DFT (PBEsol) predicts that the neutral point defect V_Au (10-fold site) in AgAu7Ga2Sb2 (space group No. 139) (relative to the pure elements, supercell of 24 atoms) has an E_form of 0.8 eV.
PET-MAD-S 1.6 (machine-learned potential) predicts that a neutral Si-on-Ge antisite (4-fold site) in GeSiC3 (space group Cm) (30-atom cell, from the pure elements) has an E_form of -1.2 eV.
r2SCAN+D3(BJ)-ATM predicts that a neutral P vacancy (site 1 of 2) in In7P2Sb5 (space group P1) (28-atom cell, from the pure elements) has an E_form of 2.5 eV.
DFT-LDA predicts that the neutral point defect V_S (site 4 of 7) in Cd3S7Zn4 (space group No. 8) (relative to the pure elements, supercell of 28 atoms) (remark: doubtful: it includes the strain energy of another functional's geometry) has an E_form of 2.9 eV.
DFT (r2SCAN) gives the neutral point defect Rh_Y (next to 3 Mg, 12 Rh and 1 Y) in MgRh8Y3 (space group No. 8) (relative to the pure elements, supercell of 36 atoms) an E_form of 3.2 eV.
PET-OMAD-S (machine-learned potential) predicts that the neutral point defect V_Mg (site 2 of 2) in CdHg4Mg2Te7 (space group No. 160) (relative to the pure elements, supercell of 42 atoms) has an E_form of 3.0 eV.
hybrid DFT (HSE06) predicts that a neutral Ru vacancy in Nb6RuIn (space group Pm-3) (32-atom cell, from the pure elements) (remark: doubtful: it includes the strain energy of another functional's geometry) has an E_form of 5.0 eV.
SOGGA gives the neutral point defect V_Au (site 1 of 4) in Al3Au8La3 (space group No. 2) (relative to the pure elements, supercell of 28 atoms) (remark: doubtful: it includes the strain energy of another functional's geometry) an E_form of 1.4 eV.
DFT (PBEsol) predicts that the neutral point defect V_Al (site 1 of 2) in Al2HgPo4 (space group No. 82) (relative to the pure elements, supercell of 35 atoms) (remark: doubtful) has an E_form of 2.0 eV.
vdW-DF predicts that the neutral point defect V_Al (5-fold site) in Ag2Al2La (space group No. 129) (relative to the pure elements, supercell of 40 atoms) (remark: doubtful: it includes the strain energy of another functional's geometry) has an E_form of 1.1 eV.
DFT (PBEsol) predicts that a neutral H interstitial in Au5In3 (space group Cmcm) (32-atom cell, Au-rich) has an E_form of 0.4 eV.
DFT (r2SCAN) predicts that the neutral point defect V_Ta in CoIrTa4 (space group No. 124) (relative to the pure elements, supercell of 24 atoms) has an E_form of 3.6 eV.